DFT results

* NpBr₃ (P6₃/m), under biaxial strain of +2.4% in the (0001) plane: PBEsol+U+SOC magnetization M 0.91 μB/atom
* Ru₄Co₂PdNi (Amm2): N12 magnetization M 0.41 μB/atom
* KGdTe4 (P4/nbm): r2SCAN magnetization M 1.17 μB/atom
* antiperovskite Co₄N, [001] axis strained uniaxially by +2%: PBEsol magnetization M 1.24 μB/atom
* Gd₂CoAl₄Sn₂ (I4/mmm): r2SCAN magnetization M 1.58 μB/atom
* IrMn (P4/mmm): HSE06 magnetization M 0.19 μB/atom
* Ni₈PdAu₃ (P6̄m2): optPBE-vdW magnetization M 0.35 μB/atom
* CsCrTe2 (R3m), at 1.5 GPa: SCAN magnetization M 0.75 μB/atom
* pyrochlore Y₂V₂O₇, under 3 GPa pressure: PBEsol magnetization M 0.18 μB/atom
* VGaO3 (R3c): r2SCAN magnetization M 0.40 μB/atom
* CoAl₆ (R3̄m): PBEsol+SOC magnetization M 0.07 μB/atom
* WCo₄ (I4/m): r2SCAN+SOC magnetization M 1.06 μB/atom